{"formula": "monoclinic Ag2S3Si", "sg": "No. 9", "case": "free carriers (electrons)", "xc": "r2SCAN with spin–orbit coupling", "Seebeck coefficient at 900 K and a carrier concentration of 1e+18 cm⁻³ [uV/K]": -456, "Seebeck coefficient at 900 K and a carrier concentration of 1e+19 cm⁻³ [uV/K]": -262, "Seebeck coefficient at 900 K and a carrier concentration of 1e+20 cm⁻³ [uV/K]": -103}
{"formula": "hexagonal bismuth tellurochloride", "sg": "No. 186", "case": "free carriers (electrons)", "xc": "HSE06 with spin–orbit coupling", "Seebeck coefficient at 900 K and a carrier concentration of 1e+18 cm⁻³ [uV/K]": -452, "Seebeck coefficient at 900 K and a carrier concentration of 1e+19 cm⁻³ [uV/K]": -296, "Seebeck coefficient at 900 K and a carrier concentration of 1e+20 cm⁻³ [uV/K]": -134}
{"formula": "chalcopyrite LiGaTe2", "sg": "I-42d", "case": "electrons", "xc": "r2SCAN with spin–orbit coupling", "Seebeck coefficient at 900 K and a carrier concentration of 1e+18 cm⁻³ [uV/K]": -740, "Seebeck coefficient at 900 K and a carrier concentration of 1e+19 cm⁻³ [uV/K]": -542, "Seebeck coefficient at 900 K and a carrier concentration of 1e+20 cm⁻³ [uV/K]": -346, "Seebeck coefficient at 900 K and a carrier concentration of 1e+21 cm⁻³ [uV/K]": -163}
{"formula": "lautite (AsCuS)", "case": "free carriers (electrons)", "xc": "r2SCAN with spin–orbit coupling", "remark": "The undoped crystal's own electrons and holes change the coefficient by 10 μV/K or more up to 10¹⁹ per cm³ at 300 K, up to 10²⁰ at 600 K and up to 10²⁰ at 900 K, and the second set's often at heavier doping and lower temperature too. Those values hang on the overlap, and on giving electrons and holes the same relaxation time. r2SCAN can close a real gap. HSE06 gives these bands a gap of 0.57 eV", "Seebeck coefficient at 900 K and a carrier concentration of 1e+18 cm⁻³ [uV/K]": -62, "Seebeck coefficient at 900 K and a carrier concentration of 1e+19 cm⁻³ [uV/K]": -71, "Seebeck coefficient at 900 K and a carrier concentration of 1e+20 cm⁻³ [uV/K]": -136, "Seebeck coefficient at 900 K and a carrier concentration of 1e+21 cm⁻³ [uV/K]": -95}
{"formula": "orthorhombic AlK2NaP2", "sg": "No. 72", "case": "mobile holes (h⁺)", "xc": "HSE06 with spin–orbit coupling", "Seebeck coefficient at 900 K and a carrier concentration of 1e+18 cm⁻³ [uV/K]": 750, "Seebeck coefficient at 900 K and a carrier concentration of 1e+19 cm⁻³ [uV/K]": 552, "Seebeck coefficient at 900 K and a carrier concentration of 1e+20 cm⁻³ [uV/K]": 354, "Seebeck coefficient at 900 K and a carrier concentration of 1e+21 cm⁻³ [uV/K]": 167}
{"formula": "cubic AlFeHfIr", "sg": "No. 216", "case": "free carriers (electrons)", "xc": "r2SCAN with spin–orbit coupling", "remark": "The undoped crystal's own electrons and holes change the coefficient by 10 μV/K or more up to 10¹⁹ per cm³ at 600 K and up to 10²⁰ at 900 K, and the second set's often at heavier doping and lower temperature too. Those values, of which some even have their sign reversed, hang on the gap, and on giving electrons and holes the same relaxation time. HSE06 gives these bands a gap of 1.40 eV", "Seebeck coefficient at 900 K and a carrier concentration of 1e+18 cm⁻³ [uV/K]": 41, "Seebeck coefficient at 900 K and a carrier concentration of 1e+19 cm⁻³ [uV/K]": -48, "Seebeck coefficient at 900 K and a carrier concentration of 1e+20 cm⁻³ [uV/K]": -360, "Seebeck coefficient at 900 K and a carrier concentration of 1e+21 cm⁻³ [uV/K]": -224}
{"formula": "Y2GeO5", "sg": "Pnma", "case": "electrons", "xc": "r2SCAN with spin–orbit coupling", "Seebeck coefficient at 900 K and a carrier concentration of 1e+18 cm⁻³ [uV/K]": -546, "Seebeck coefficient at 900 K and a carrier concentration of 1e+19 cm⁻³ [uV/K]": -349, "Seebeck coefficient at 900 K and a carrier concentration of 1e+20 cm⁻³ [uV/K]": -167}
{"formula": "gamma-magnesium orthogermanate", "case": "mobile holes (h⁺)", "xc": "HSE06 with spin–orbit coupling", "Seebeck coefficient at 900 K and a carrier concentration of 1e+18 cm⁻³ [uV/K]": 873, "Seebeck coefficient at 900 K and a carrier concentration of 1e+19 cm⁻³ [uV/K]": 675, "Seebeck coefficient at 900 K and a carrier concentration of 1e+20 cm⁻³ [uV/K]": 476, "Seebeck coefficient at 900 K and a carrier concentration of 1e+21 cm⁻³ [uV/K]": 280}
{"formula": "orthorhombic Cu2RbTaTe4", "sg": "No. 40", "case": "free carriers (electrons)", "xc": "HSE06 with spin–orbit coupling", "Seebeck coefficient at 900 K and a carrier concentration of 1e+18 cm⁻³ [uV/K]": -755, "Seebeck coefficient at 900 K and a carrier concentration of 1e+19 cm⁻³ [uV/K]": -557, "Seebeck coefficient at 900 K and a carrier concentration of 1e+20 cm⁻³ [uV/K]": -359, "Seebeck coefficient at 900 K and a carrier concentration of 1e+21 cm⁻³ [uV/K]": -163}
{"formula": "tetragonal Al2MgTe4", "sg": "No. 82", "case": "free carriers (electrons)", "xc": "r2SCAN with spin–orbit coupling", "Seebeck coefficient at 900 K and a carrier concentration of 1e+18 cm⁻³ [uV/K]": -699, "Seebeck coefficient at 900 K and a carrier concentration of 1e+19 cm⁻³ [uV/K]": -501, "Seebeck coefficient at 900 K and a carrier concentration of 1e+20 cm⁻³ [uV/K]": -307, "Seebeck coefficient at 900 K and a carrier concentration of 1e+21 cm⁻³ [uV/K]": -141}
{"formula": "rhombohedral magnesium hafnate", "sg": "No. 148", "case": "free carriers (electrons)", "xc": "r2SCAN with spin–orbit coupling", "Seebeck coefficient at 900 K and a carrier concentration of 1e+18 cm⁻³ [uV/K]": -845, "Seebeck coefficient at 900 K and a carrier concentration of 1e+19 cm⁻³ [uV/K]": -647, "Seebeck coefficient at 900 K and a carrier concentration of 1e+20 cm⁻³ [uV/K]": -448, "Seebeck coefficient at 900 K and a carrier concentration of 1e+21 cm⁻³ [uV/K]": -248}
{"formula": "tetragonal AlCuOSe", "sg": "No. 129", "case": "mobile holes (h⁺)", "xc": "r2SCAN with spin–orbit coupling", "remark": "The undoped crystal's own electrons and holes change the coefficient by 10 μV/K or more up to 10²¹ per cm³ at 300 K, up to 10²¹ at 600 K and up to 10²¹ at 900 K, and the second set's often at heavier doping and lower temperature too. Those values hang on the overlap, and on giving electrons and holes the same relaxation time. r2SCAN can close a real gap. HSE06 gives these bands no gap", "Seebeck coefficient at 900 K and a carrier concentration of 1e+18 cm⁻³ [uV/K]": 49, "Seebeck coefficient at 900 K and a carrier concentration of 1e+19 cm⁻³ [uV/K]": 49, "Seebeck coefficient at 900 K and a carrier concentration of 1e+20 cm⁻³ [uV/K]": 51, "Seebeck coefficient at 900 K and a carrier concentration of 1e+21 cm⁻³ [uV/K]": 60}
{"formula": "ZnAl2SeS3", "sg": "P1", "case": "electrons", "xc": "HSE06 with spin–orbit coupling", "Seebeck coefficient at 900 K and a carrier concentration of 1e+18 cm⁻³ [uV/K]": -600, "Seebeck coefficient at 900 K and a carrier concentration of 1e+19 cm⁻³ [uV/K]": -404, "Seebeck coefficient at 900 K and a carrier concentration of 1e+20 cm⁻³ [uV/K]": -229, "Seebeck coefficient at 900 K and a carrier concentration of 1e+21 cm⁻³ [uV/K]": -96}
{"formula": "monoclinic FLuO3Se", "sg": "No. 11", "case": "mobile holes (h⁺)", "xc": "r2SCAN with spin–orbit coupling", "Seebeck coefficient at 900 K and a carrier concentration of 1e+18 cm⁻³ [uV/K]": 792, "Seebeck coefficient at 900 K and a carrier concentration of 1e+19 cm⁻³ [uV/K]": 594, "Seebeck coefficient at 900 K and a carrier concentration of 1e+20 cm⁻³ [uV/K]": 395, "Seebeck coefficient at 900 K and a carrier concentration of 1e+21 cm⁻³ [uV/K]": 197}
{"formula": "cubic cesium magnesium hexacyanoferrate(II)", "sg": "No. 225", "case": "free carriers (electrons)", "xc": "r2SCAN with spin–orbit coupling", "Seebeck coefficient at 900 K and a carrier concentration of 1e+18 cm⁻³ [uV/K]": -868, "Seebeck coefficient at 900 K and a carrier concentration of 1e+19 cm⁻³ [uV/K]": -670, "Seebeck coefficient at 900 K and a carrier concentration of 1e+20 cm⁻³ [uV/K]": -472, "Seebeck coefficient at 900 K and a carrier concentration of 1e+21 cm⁻³ [uV/K]": -276}
{"formula": "quartz-type gallium arsenate", "case": "mobile holes (h⁺)", "xc": "HSE06 with spin–orbit coupling", "remark": "The holes are so heavy that they may hop rather than move in bands, which the calculation assumes", "Seebeck coefficient at 900 K and a carrier concentration of 1e+18 cm⁻³ [uV/K]": 892, "Seebeck coefficient at 900 K and a carrier concentration of 1e+19 cm⁻³ [uV/K]": 694, "Seebeck coefficient at 900 K and a carrier concentration of 1e+20 cm⁻³ [uV/K]": 496, "Seebeck coefficient at 900 K and a carrier concentration of 1e+21 cm⁻³ [uV/K]": 296}
{"formula": "double perovskite Ca2InO6Sb", "case": "free carriers (electrons)", "xc": "HSE06 with spin–orbit coupling", "Seebeck coefficient at 900 K and a carrier concentration of 1e+18 cm⁻³ [uV/K]": -518, "Seebeck coefficient at 900 K and a carrier concentration of 1e+19 cm⁻³ [uV/K]": -322, "Seebeck coefficient at 900 K and a carrier concentration of 1e+20 cm⁻³ [uV/K]": -143}
{"formula": "monoclinic La2MgO6Pd", "sg": "No. 14", "case": "free carriers (electrons)", "xc": "r2SCAN with spin–orbit coupling", "Seebeck coefficient at 900 K and a carrier concentration of 1e+18 cm⁻³ [uV/K]": -787, "Seebeck coefficient at 900 K and a carrier concentration of 1e+19 cm⁻³ [uV/K]": -589, "Seebeck coefficient at 900 K and a carrier concentration of 1e+20 cm⁻³ [uV/K]": -391, "Seebeck coefficient at 900 K and a carrier concentration of 1e+21 cm⁻³ [uV/K]": -195}
{"formula": "monoclinic BaGaH5", "sg": "No. 4", "case": "free carriers (electrons)", "xc": "r2SCAN with spin–orbit coupling", "Seebeck coefficient at 900 K and a carrier concentration of 1e+18 cm⁻³ [uV/K]": -649, "Seebeck coefficient at 900 K and a carrier concentration of 1e+19 cm⁻³ [uV/K]": -451, "Seebeck coefficient at 900 K and a carrier concentration of 1e+20 cm⁻³ [uV/K]": -256, "Seebeck coefficient at 900 K and a carrier concentration of 1e+21 cm⁻³ [uV/K]": -92}
{"formula": "orthorhombic Al5N3O3", "sg": "No. 25", "case": "mobile holes (h⁺)", "xc": "HSE06 with spin–orbit coupling", "Seebeck coefficient at 900 K and a carrier concentration of 1e+18 cm⁻³ [uV/K]": 774, "Seebeck coefficient at 900 K and a carrier concentration of 1e+19 cm⁻³ [uV/K]": 576, "Seebeck coefficient at 900 K and a carrier concentration of 1e+20 cm⁻³ [uV/K]": 377, "Seebeck coefficient at 900 K and a carrier concentration of 1e+21 cm⁻³ [uV/K]": 172}
{"formula": "orthorhombic Cl3CsPd", "sg": "No. 72", "case": "mobile holes (h⁺)", "xc": "HSE06 with spin–orbit coupling", "remark": "The holes are so heavy that they may hop rather than move in bands, which the calculation assumes", "Seebeck coefficient at 900 K and a carrier concentration of 1e+18 cm⁻³ [uV/K]": 812, "Seebeck coefficient at 900 K and a carrier concentration of 1e+19 cm⁻³ [uV/K]": 614, "Seebeck coefficient at 900 K and a carrier concentration of 1e+20 cm⁻³ [uV/K]": 416, "Seebeck coefficient at 900 K and a carrier concentration of 1e+21 cm⁻³ [uV/K]": 219}
{"formula": "dmitryivanovite (monocalcium aluminate)", "case": "free carriers (electrons)", "xc": "r2SCAN with spin–orbit coupling", "Seebeck coefficient at 900 K and a carrier concentration of 1e+18 cm⁻³ [uV/K]": -530, "Seebeck coefficient at 900 K and a carrier concentration of 1e+19 cm⁻³ [uV/K]": -334, "Seebeck coefficient at 900 K and a carrier concentration of 1e+20 cm⁻³ [uV/K]": -154}
{"formula": "TeS2O8", "sg": "C2/m", "case": "holes", "xc": "HSE06 with spin–orbit coupling", "Seebeck coefficient at 900 K and a carrier concentration of 1e+18 cm⁻³ [uV/K]": 811, "Seebeck coefficient at 900 K and a carrier concentration of 1e+19 cm⁻³ [uV/K]": 612, "Seebeck coefficient at 900 K and a carrier concentration of 1e+20 cm⁻³ [uV/K]": 414, "Seebeck coefficient at 900 K and a carrier concentration of 1e+21 cm⁻³ [uV/K]": 211}
{"formula": "orthorhombic Be2S3Zn", "sg": "No. 43", "case": "mobile holes (h⁺)", "xc": "r2SCAN with spin–orbit coupling", "Seebeck coefficient at 900 K and a carrier concentration of 1e+18 cm⁻³ [uV/K]": 736, "Seebeck coefficient at 900 K and a carrier concentration of 1e+19 cm⁻³ [uV/K]": 538, "Seebeck coefficient at 900 K and a carrier concentration of 1e+20 cm⁻³ [uV/K]": 342, "Seebeck coefficient at 900 K and a carrier concentration of 1e+21 cm⁻³ [uV/K]": 159}
{"formula": "orthorhombic AlAuTe2", "sg": "No. 49", "case": "mobile holes (h⁺)", "xc": "r2SCAN with spin–orbit coupling", "Seebeck coefficient at 900 K and a carrier concentration of 1e+18 cm⁻³ [uV/K]": 600, "Seebeck coefficient at 900 K and a carrier concentration of 1e+19 cm⁻³ [uV/K]": 410, "Seebeck coefficient at 900 K and a carrier concentration of 1e+20 cm⁻³ [uV/K]": 230, "Seebeck coefficient at 900 K and a carrier concentration of 1e+21 cm⁻³ [uV/K]": 96}
{"formula": "cubic RhSbSe", "sg": "No. 198", "case": "mobile holes (h⁺)", "xc": "r2SCAN with spin–orbit coupling", "remark": "The undoped crystal's own electrons and holes change the coefficient by 10 μV/K or more up to 10¹⁹ per cm³ at 900 K, and the second set's often at heavier doping and lower temperature too. Those values hang on the gap, and on giving electrons and holes the same relaxation time. r2SCAN usually makes a gap too narrow. HSE06 gives these bands a gap of 1.13 eV", "Seebeck coefficient at 900 K and a carrier concentration of 1e+18 cm⁻³ [uV/K]": 303, "Seebeck coefficient at 900 K and a carrier concentration of 1e+19 cm⁻³ [uV/K]": 478, "Seebeck coefficient at 900 K and a carrier concentration of 1e+20 cm⁻³ [uV/K]": 324, "Seebeck coefficient at 900 K and a carrier concentration of 1e+21 cm⁻³ [uV/K]": 144}
{"formula": "monoclinic CFN2Y", "sg": "No. 11", "case": "free carriers (electrons)", "xc": "r2SCAN with spin–orbit coupling", "Seebeck coefficient at 900 K and a carrier concentration of 1e+18 cm⁻³ [uV/K]": -674, "Seebeck coefficient at 900 K and a carrier concentration of 1e+19 cm⁻³ [uV/K]": -476, "Seebeck coefficient at 900 K and a carrier concentration of 1e+20 cm⁻³ [uV/K]": -280, "Seebeck coefficient at 900 K and a carrier concentration of 1e+21 cm⁻³ [uV/K]": -104}
{"formula": "cubic Ca6OSi2", "sg": "No. 225", "case": "mobile holes (h⁺)", "xc": "HSE06 with spin–orbit coupling", "Seebeck coefficient at 900 K and a carrier concentration of 1e+18 cm⁻³ [uV/K]": -276, "Seebeck coefficient at 900 K and a carrier concentration of 1e+19 cm⁻³ [uV/K]": 305, "Seebeck coefficient at 900 K and a carrier concentration of 1e+20 cm⁻³ [uV/K]": 393, "Seebeck coefficient at 900 K and a carrier concentration of 1e+21 cm⁻³ [uV/K]": 204}
{"formula": "orthorhombic ordered Mg0.5Zn0.5S", "sg": "No. 26", "case": "mobile holes (h⁺)", "xc": "HSE06 with spin–orbit coupling", "Seebeck coefficient at 900 K and a carrier concentration of 1e+18 cm⁻³ [uV/K]": 772, "Seebeck coefficient at 900 K and a carrier concentration of 1e+19 cm⁻³ [uV/K]": 574, "Seebeck coefficient at 900 K and a carrier concentration of 1e+20 cm⁻³ [uV/K]": 377, "Seebeck coefficient at 900 K and a carrier concentration of 1e+21 cm⁻³ [uV/K]": 189}
{"formula": "Sc2SiO5", "sg": "I41/amd", "case": "electrons", "xc": "HSE06 with spin–orbit coupling", "Seebeck coefficient at 900 K and a carrier concentration of 1e+18 cm⁻³ [uV/K]": -602, "Seebeck coefficient at 900 K and a carrier concentration of 1e+19 cm⁻³ [uV/K]": -405, "Seebeck coefficient at 900 K and a carrier concentration of 1e+20 cm⁻³ [uV/K]": -214, "Seebeck coefficient at 900 K and a carrier concentration of 1e+21 cm⁻³ [uV/K]": -70}
{"formula": "monoclinic Ge2LaO7Sc", "sg": "No. 5", "case": "free carriers (electrons)", "xc": "HSE06 with spin–orbit coupling", "Seebeck coefficient at 900 K and a carrier concentration of 1e+18 cm⁻³ [uV/K]": -544, "Seebeck coefficient at 900 K and a carrier concentration of 1e+19 cm⁻³ [uV/K]": -347, "Seebeck coefficient at 900 K and a carrier concentration of 1e+20 cm⁻³ [uV/K]": -164}
{"formula": "hexagonal AsCuLi2", "sg": "No. 194", "case": "free carriers (electrons)", "xc": "r2SCAN with spin–orbit coupling", "remark": "The undoped crystal's own electrons and holes change the coefficient by 10 μV/K or more up to 10²⁰ per cm³ at 300 K, up to 10²⁰ at 600 K and up to 10²¹ at 900 K, and the second set's often at heavier doping and lower temperature too. Those values, of which some even have their sign reversed, hang on the overlap, and on giving electrons and holes the same relaxation time. r2SCAN can close a real gap. HSE06 gives these bands no gap", "Seebeck coefficient at 900 K and a carrier concentration of 1e+18 cm⁻³ [uV/K]": 39, "Seebeck coefficient at 900 K and a carrier concentration of 1e+19 cm⁻³ [uV/K]": 39, "Seebeck coefficient at 900 K and a carrier concentration of 1e+20 cm⁻³ [uV/K]": 37, "Seebeck coefficient at 900 K and a carrier concentration of 1e+21 cm⁻³ [uV/K]": -21}